At the HSE06+D3(BJ) level, monoclinic V4Se3S5 (Cm, No. 8) shows a density of states within about 0.4 eV of the Fermi energy of 0.182 states/eV per atom, a spin polarization near the Fermi level of 56.47 % and a largest local spin magnetic moment μ_spin of 1.459 μB. At the LDA level, cubic Ca3InO (Pm-3m, No. 221) shows a density of states within about 0.4 eV of the Fermi energy of 0.562 states/eV per atom. According to r2SCAN, orthorhombic HfTe3Se (Ama2, No. 40) has a density of states within about 0.4 eV of the Fermi energy of 0.171 states/eV per atom, a G_VRH of 24.76 GPa, a Young's modulus E in the Hill approximation of 59.06 GPa, an excess enthalpy over a mechanical mixture of P4/mcc HfTe4 and P4/mcc HfSe4 of 2.533 meV atom⁻¹, a Poisson's ratio (Voigt–Reuss–Hill average) of 0.193 and a longitudinal sound speed in the polycrystalline material of 3.057 km s⁻¹. At the HSE06 level, iridium at the rhodium position (Ir_Rh) in hexagonal WRh3 (P63/mmc, No. 194) (on 1 of 18 sublattice sites) (remark: doubtful: the average over energy may be far from the value at the Fermi level itself, and can even change the other way) shows a density of states within about 0.4 eV of the Fermi energy of 0.532 states/eV per atom. At the GAM level, neutral hydrogen at an interstitial site (H_i) in rhombohedral Ba6AgN (R-3, No. 148) (32-site supercell) shows a density of states within about 0.4 eV of the Fermi energy of 1.081 states/eV per atom. According to AM05, the neutral palladium vacancy (V_Pd) in triclinic Mg10LaPd2 (P-1, No. 2) (26-site supercell) has a density of states within about 0.4 eV of the Fermi energy of 0.549 states/eV per atom. According to rVV10, monoclinic AsS (C2/m, No. 12) has a density of states within about 0.4 eV of the Fermi energy of 0.124 states/eV per atom. According to HSE06, Fe2Co3Pd3 (P-1) has a density of states within about 0.4 eV of the Fermi energy of 0.372 states/eV per atom, a spin polarization near the Fermi level of -41.29 % and a largest local spin magnetic moment μ_spin of 3.238 μB. According to SCAN+rVV10, monoclinic Ir2Al8Ge (C2/m, No. 12) has a density of states within about 0.4 eV of the Fermi energy of 0.246 states/eV per atom. According to PBEsol, V5Se4 (I4/m) has a density of states within about 0.4 eV of the Fermi energy of 0.714 states/eV per atom. According to r2SCAN, neutral selenium on the nickel site (Se_Ni) (10-fold site) in a sheet of Ni5AlSe2 (32-site supercell) has a density of states within about 0.4 eV of the Fermi energy of 0.541 states/eV per atom. According to PBEsol, rhombohedral SrNiO3 (R-3m, No. 166) has a density of states within about 0.4 eV of the Fermi energy of 1.023 states/eV per atom, a spin polarization near the Fermi level of -47.67 % and a largest local spin magnetic moment μ_spin of 0.513 μB. According to LDA, the neutral titanium vacancy (Vac_Ti) in monoclinic TiVSi4 (C2/m, No. 12) (36-site supercell) has a density of states within about 0.4 eV of the Fermi energy of 0.412 states/eV per atom. According to PBEsol, neutral titanium on the manganese site (Ti_Mn) in tetragonal Ti3MnRh2 (P4/mmm, No. 123) (24-site supercell) has a density of states within about 0.4 eV of the Fermi energy of 0.852 states/eV per atom. At the LDA level, hexagonal MgNi6Ge6 (P6/mmm, No. 191) shows a density of states within about 0.4 eV of the Fermi energy of 0.480 states/eV per atom. At the vdW-DF-cx level, cubic TaFeCo4 (F-43m, No. 216) shows a density of states within about 0.4 eV of the Fermi energy of 1.339 states/eV per atom, a spin polarization near the Fermi level of -54.28 % and a largest local spin magnetic moment μ_spin of 2.665 μB.